RPBE//rev-vdW-DF2 run on CH3CH2I* → C2H5* + I* on Mo(110) precovered with 8.9 Cl/nm², surface cell area 1.12 nm² (remark: not checked against measurements; the layer rearranges into a higher form than its reference, and a lower one may exist) finished: ΔE of reaction with adsorbates at infinite separation = 2.03 eV